First-principles data

r2SCAN+rVV10 predicts that one H2O molecule in amorphous CaMgSi2O6 (at one cell's lowest site, centred 1.84 Å from the nearest atom of the undisturbed glass, closest contact H to O 1.55 Å, at rest) (remark: a learned potential made the glass; bonds of the glass change; for the intact gas, which may also react with the glass) has an ω_harm of the guest (highest mode, fixed host) of 2840 1/cm, a 2nd highest harmonic frequency of the guest (host atoms fixed) of 2610 1/cm, a 3rd highest harmonic frequency from the guest-only partial Hessian of 1660 1/cm, a rigid-host harmonic frequency ω of guest mode 4 (in descending order of frequency) of 1130 1/cm, a rigid-host harmonic frequency ω of guest mode 5 (in descending order of frequency) of 1020 1/cm and a rigid-host harmonic frequency ω of guest mode 6 (in descending order of frequency) of 850 1/cm. rev-vdW-DF2 predicts that the reaction Al(C2H5)(dmap)* → Al(C2H5)* + dmap* on Al/Cu-terminated θ-CuAl2(101) (dmap: 1-dimethylamino-2-propoxide) has a transition-state Al–N bond length for the bond being broken of 3.27 Å, a ν‡ (magnitude of the imaginary frequency, fixed slab) of 95 1/cm, a net adsorbate charge at the transition state from Bader analysis of -0.22 e and a change in forward activation energy on including zero-point energy of -0.07 eV. harmonic transition-state theory on rev-vdW-DF2 gives the reaction NbCl5* + Si* -> NbCl4* + SiCl* on silicon-terminated NbSi2(10-12) precovered with 13.7 Si/nm² (slab area 1.53 × 10⁻¹⁴ cm² per cell) (remark: this method missed its lab check on clean surfaces' barriers; a ligand has nearly left the adsorbed molecule; the surface itself rearranges; the layer has a lower arrangement that the search missed; may be too fast, as any rise to the separated fragments isn't counted) a base-10 logarithm of the per-site forward rate constant in s⁻¹ at 200 °C and unit coverages of 5.5, a base-10 logarithm of the per-site forward rate constant in s⁻¹ at 300 °C and unit coverages of 6.8 and a base-10 logarithm of the per-site forward rate constant in s⁻¹ at 400 °C and unit coverages of 7.7. HSE06-D3(BJ) on r2SCAN+rVV10 geometries predicts that a bilayer of H-MoSTe (S-Mo-Te from the bottom) midway between AbA BcB and AbA CaC stacking (site letters run upward through the stack, cations lowercase and anions uppercase) (remark: not checked against measurements; rough, as the gap is nearly or fully closed) has an electrostatic potential of the top vacuum region relative to the bottom one of 2987.7 mV.